vdW-DF-cx gives the point defect Vac_S⁰ (site 1 of 4) in Cd3S2Te in Cm, monoclinic (36-atom host supercell, chemical potentials taken from the elemental phases) (remark: doubtful: it includes the strain energy of another functional's geometry) a defect formation energy of 2.87 eV. r2SCAN+SOC predicts that the point defect Vac_Se⁰ (site 2 of 2) in Y4AsSe3 in Cmmm, orthorhombic (32-atom host supercell, chemical potentials taken from the elemental phases) (remark: doubtful: it includes the strain energy of another functional's geometry) has a defect formation energy of 4.42 eV. GGA-PBEsol predicts that the point defect Vac_I⁰ (next to 3 K, 2 Na and 1 Tl) in K2NaTlI4 in P2/m, monoclinic (32-atom host supercell, chemical potentials taken from the elemental phases) has a defect formation energy of 3.44 eV. PET-OMat-S (machine-learned potential) predicts that the point defect B_i⁰ in NpAl3 in Pm-3m, cubic (32-atom supercell, Al-rich conditions) (remark: not the ground state) has a defect formation energy of 0.59 eV. MS2 predicts that the point defect Vac_Zr⁰ in ZrTiO4 in I4_1md, tetragonal (36-atom host supercell, chemical potentials taken from the elemental phases) (remark: doubtful: it includes the strain energy of another functional's geometry) has a defect formation energy of 16.71 eV. AM05 gives a neutral Pt-on-Fe antisite (next to 13 Fe and 1 Pt) in Fe8Pt in I4/mmm (27-atom cell, Fe-rich) (remark: doubtful: it includes the strain energy of another functional's geometry) a defect formation energy of -0.59 eV. BLYP gives the point defect Vac_Cd⁰ in CdZn5SeTe5 in P3m1, trigonal (48-atom host supercell, chemical potentials taken from the elemental phases) (remark: doubtful: it includes the strain energy of another functional's geometry) a defect formation energy of 2.03 eV. GGA-PBEsol gives the point defect Vac_O⁰ (2-fold site) in K2WO3S in C2/m, monoclinic (28-atom host supercell, chemical potentials taken from the elemental phases) a defect formation energy of 5.19 eV. GGA-PBEsol gives the point defect O_i⁰ in RbTl3I4 in Cmmm, orthorhombic (32-atom host supercell, chemical potentials taken from the elemental phases) a defect formation energy of 0.34 eV. PET-OMat-S (machine-learned potential) gives the point defect Vac_Nb⁰ in Ta2NbO6 in P4_2/mnm, tetragonal (36-atom host supercell, chemical potentials taken from the elemental phases) a defect formation energy of 0.21 eV. r²SCAN gives the point defect Vac_Pt⁰ (site 2 of 4) in Ti2Pt9In in P4/mmm, tetragonal (24-atom host supercell, chemical potentials taken from the elemental phases) a defect formation energy of 2.01 eV. PET-OMAD-S (machine-learned potential) predicts that the point defect Zn_Ti⁰ (site 1 of 4) in Ti8ZnSb2 in P-1, triclinic (33-atom host supercell, chemical potentials taken from the elemental phases) has a defect formation energy of 0.33 eV. PET-OMat-S (machine-learned potential) gives the point defect P_As⁰ in In3P2As in P6_3mc, hexagonal (36-atom host supercell, chemical potentials taken from the elemental phases) a defect formation energy of -0.04 eV. MACE-MPA-0 (machine-learned potential) predicts that the point defect Vac_Hf⁰ in ScHf2Co4Si4 in C2/m, monoclinic (33-atom host supercell, chemical potentials taken from the elemental phases) has a defect formation energy of 4.10 eV. HSE predicts that the point defect Vac_Sc⁰ in ScGe3 in Cmcm, orthorhombic (32-atom supercell, Ge-rich conditions) (remark: doubtful: it includes the strain energy of another functional's geometry) has a defect formation energy of 2.15 eV. r²SCAN gives the point defect Ni_i⁰ in Ni2AuSn4 in R-3m, rhombohedral (28-atom host supercell, chemical potentials taken from the elemental phases) a defect formation energy of 0.19 eV. GGA-PBEsol predicts that the point defect Vac_Ta⁰ in Ta2PdC in R-3m, rhombohedral (28-atom host supercell, chemical potentials taken from the elemental phases) has a defect formation energy of 3.44 eV. revTPSS gives the point defect Vac_N⁰ (next to 2 B) in Al2B4N3P3 in C222, orthorhombic (48-atom host supercell, chemical potentials taken from the elemental phases) (remark: doubtful: it includes the strain energy of another functional's geometry) a defect formation energy of 3.59 eV. GGA-PBEsol predicts that the point defect Vac_Al⁰ (4-fold site) in SrAl in Cmcm, orthorhombic (32-atom supercell, Al-rich conditions) has a defect formation energy of 1.20 eV. rev-vdW-DF2 gives the point defect Pt_S⁰ in HfPtS2Se2 in P-3m1, trigonal (24-atom host supercell, chemical potentials taken from the elemental phases) a defect formation energy of 1.99 eV. GGA-PBEsol gives the point defect Vac_Ga⁰ (next to 1 N) in Ga2AlN2P in P3m1, trigonal (24-atom host supercell, chemical potentials taken from the elemental phases) a defect formation energy of 0.70 eV. MACE-MPA-0 (machine-learned potential) predicts that a neutral Cs vacancy in CsCuCdSe2 in C2/m (30-atom cell, from the pure elements) has a defect formation energy of 1.93 eV. r2SCAN+D3(BJ)-ATM+SOC predicts that a neutral Y vacancy (13-fold site) in Y8Ru in P-62m (27-atom cell, Y-rich) (remark: doubtful: it includes the strain energy of another functional's geometry) has a defect formation energy of 2.02 eV. AM05 gives the point defect Vac_Si⁰ (site 1 of 4) in Sn7Ge3Si4 in P1, triclinic (42-atom host supercell, chemical potentials taken from the elemental phases) (remark: doubtful: it includes the strain energy of another functional's geometry) a defect formation energy of -0.82 eV. GGA-PBEsol predicts that a neutral La-on-Mg antisite in BaMg2LaCo in P4/mmm (30-atom cell, from the pure elements) has a defect formation energy of 0.41 eV. GGA-PBEsol predicts that the point defect Vac_C⁰ in Ta3GaC2 in P6_3/mmc, hexagonal (48-atom host supercell, chemical potentials taken from the elemental phases) has a defect formation energy of 1.87 eV. r2SCAN+rVV10 gives the point defect Ni_W⁰ in WRu2Ni in P4/mmm, tetragonal (32-atom host supercell, chemical potentials taken from the elemental phases) a defect formation energy of 1.25 eV. WC gives a neutral H interstitial in Pb3CdSnS5 in Cm (30-atom cell, from the pure elements) (remark: doubtful: it includes the strain energy of another functional's geometry) a defect formation energy of 1.09 eV. r²SCAN gives the point defect Vac_Sn⁰ (site 2 of 3) in Sn3Ge7Si2 in Cm, monoclinic (36-atom host supercell, chemical potentials taken from the elemental phases) a defect formation energy of 2.64 eV. GGA-PBEsol predicts that the point defect Se_Hg⁰ in HgGa2Se3Te in P1, triclinic (35-atom host supercell, chemical potentials taken from the elemental phases) has a defect formation energy of 1.61 eV. PET-MAD-S 1.6 (machine-learned potential) predicts that a neutral Ca-on-Se antisite (next to 6 La) in CaLa3Se4 in Pm-3m (32-atom cell, from the pure elements) has a defect formation energy of 7.69 eV. PET-OMat-S (machine-learned potential) gives the point defect Pd_Hf⁰ in Hf2VPd9 in P4/mmm, tetragonal (24-atom host supercell, chemical potentials taken from the elemental phases) a defect formation energy of 2.89 eV.